DFT results

1. orthorhombic B4 Nb3 in Immm, no. 71: DFT (r2SCAN) shear modulus μ 214 GPa, Young modulus 513 GPa
2. orthorhombic Al2 Cu1 Li1 in Cmcm, no. 63, spin polarization neglected: DFT (r2SCAN) shear modulus μ 41 GPa, Young modulus 103 GPa